InGaZnO4 [P2/m], V_{Zn}-V_{O} associate, Ga and Zn ordered in rows, charge +1, spin 1/2, on the O site with 2 Ga and 2 Zn at a mean 1.99 Å, about C1 symmetry, nucleus: O with 2 Ga at 1.84 Å and 1 Zn at 2.20 Å, 3.01 Å from the atom with the most spin; PBEsol on HSE06 geometries; isotropic hyperfine parameter a for ¹⁷O -6.06 MHz; ¹⁷O axial hyperfine parameter b with A∥ = a + 2b -18.9 MHz; electric quadrupole interaction constant eQV_zz/h of O-17 -3.83 MHz; Voronoi atomic spin population ρ 0.120 electrons
corundum (Al2O3), N_{i}, charge +1, spin 1, about C1 symmetry, nucleus: O with 1 N at 1.26 Å and 2 Al at 1.86 to 2.16 Å, 1.26 Å from the atom with the most spin; DD-PBE0 on HSE06 geometries (remark: a lower, rearranged state exists; the ground state is unsure); isotropic hyperfine parameter a for ¹⁷O -28.9 MHz; ¹⁷O axial hyperfine parameter b with A∥ = a + 2b 27.0 MHz; electric quadrupole interaction constant eQV_zz/h of O-17 -6.54 MHz; Voronoi atomic spin population ρ 0.554 electrons